DFT results

Formula  Case  Theory  Remark  Result
gaseous ZnMe2(SMe2)  -  PBE0-D3(BJ)  -  μ 2.88 D; orbital energy of the HOMO -6.66 eV; calculated HOMO–LUMO gap 6.27 eV; E_ZPE 386.8 kJ/mol; standard-state entropy at 298 K 456 J/(mol K); harmonic vibrational frequency of the most intense IR band 703 cm⁻¹
gaseous IrF3  name: iridium trifluoride  ωB97M-V without VV10//ωB97X-D3(BJ)  -  dipole moment μ 2.21 D
gaseous SnH2(OMe)  name: dihydrido(methoxo)tin  ωB97M-V without VV10//ωB97X-D3(BJ)  -  dipole moment μ 1.42 D
gaseous HfCl(OMe)  name: chloro(methoxo)hafnium  ωB97M-V without VV10//ωB97X-D3(BJ)  the spin-orbit correction may lower a closed shell slightly too much  dipole moment μ 3.25 D
gaseous GeH3(CF3)  -  PBE0-D3(BJ)  -  μ 2.22 D; orbital energy of the HOMO -9.38 eV; calculated HOMO–LUMO gap 9.04 eV; E_ZPE 97.6 kJ/mol; standard-state entropy at 298 K 325 J/(mol K); harmonic vibrational frequency of the most intense IR band 1137 cm⁻¹
gaseous Zr(iPr)(OMe)3  name: isopropyltrimethoxozirconium  ωB97M-V without VV10//ωB97X-D3(BJ)  -  dipole moment μ 1.81 D
gaseous TaMeCl2  name: dichloro(methyl)tantalum  ωB97M-V without VV10//ωB97X-D3(BJ)  a ground state's spin is unsure  dipole moment μ 0.69 D
gaseous [NbF5]2  name: niobium pentafluoride dimer  ωB97M-V without VV10//ωB97X-D3(BJ)  -  dipole moment μ 0.00 D